Computed values

Within DFT (LDA), a CuInP2S6-type monolayer of CuInP2Se6 (at -1% biaxial strain, relaxed from a polar start, dipole pointing up) (remark: the same calculation in r2SCAN+rVV10 missed its lab check) is found to have a z_cation − z_mid of 1.304 Å.